Computed values

- the gas-phase protolysis WH2Cp2 + CH3C(O)OH → WH(CH3C(O)O)Cp2 + H2: ωB97M-V//ωB97X-D3(BJ) Eckart tunneling factor at the highest transition state (100 °C) 1.2, Eckart tunneling factor at the highest transition state (200 °C) 1.1, Eckart tunneling factor at the highest transition state (300 °C) 1.1, Eckart tunneling factor at the highest transition state (400 °C) 1.1